compound  symmetry  method  result
C32H32N6O2  P-1, triclinic  r2SCAN+rVV10 shifted to the HSE06 gap  RI at 589 nm (36° from the c axis) 1.70; refractive index n at 37° from [100] (λ = 589 nm) 1.80; index of refraction at 589 nm along a principal axis tilted 52° from b 1.88
Gd1 O12 Ta4  Pm, monoclinic  r2SCAN shifted to the HSE06 gap  calculated absorption threshold measured from the band-gap energy 0.07 eV; lowest photon energy with direct absorption coefficient α_dir ≥ 10 μm⁻¹ 1.60 eV; α_direct at λ = 589 nm 7.2 per μm; ideal solar conversion efficiency of a 0.5 micron thick PV cell without phonon-assisted absorption 29.4 %
Cs1 Rb3 Te2  P-4m2, tetragonal  r2SCAN+rVV10  energy offset between the first and second valence bands 0.00 eV
C10H8ClMnN3O2  P-1, triclinic  r2SCAN+rVV10  average spin moment per Mn atom including induced moments 5 μB
Ba1 Br6 Zr1  C2/m, monoclinic  r2SCAN+rVV10  shortest Zr–Br distance 2.60 Å; shortest Ba–Br distance 3.21 Å
Mg3Ga3Sn  Cmmm  r2SCAN  volume-normalised absorption cross-section of a small spherical particle in water over 400–700 nm 12 μm²/μm³; volume-normalised absorption cross-section of a small spherical particle in water over 700–1350 nm 1.6 μm²/μm³
Cu1 Ga1 Ni1 Sc1  F-43m, cubic  r2SCAN  reflectance at 450 nm 37 %; reflectance at 550 nm 52 %; reflectance at 633 nm 56 %; reflectance at 650 nm 55 %
Co1 Mn2 Ru1  P4/mmm, tetragonal  r2SCAN  bare conduction-electron plasma energy Ep 4.34 eV; lowest bare plasma energy over all polarisations 3.85 eV; lowest volume plasmon energy Ep 9.70 eV; opaque-surface solar absorptance α_sol 39 %; VLT (10 nm film) 18 %; hyperbolic bandwidth 0.00 eV